Compound & Case & Theory & Remark & Nuclear quadrupole coupling constant C_Q of ¹⁷O [MHz] \\
\hline
InGaZnO$_{4}$ (amorphous) & O atom (bonded to 2 In and 2 Zn; 3.75 Å from the defect) at interstitial H (charge -1; as H on metal; nearest metals Ga at 1.6 Å, Zn at 1.8 Å, Zn at 2.9 Å, Ga at 3.1 Å and Zn at 3.5 Å) & HSE06 on r2SCAN geometries & such values missed their lab check; a learned potential made the glass; usually not the lowest form at this charge; includes a lasting rearrangement of the glass & -3.29 \\